crystal	method	remark	energy relative to the P6322 structure [meV/atom]
beta-quartz silica	PBE+D3(BJ)	doubtful: it includes the strain energy of another functional's geometry	-12.17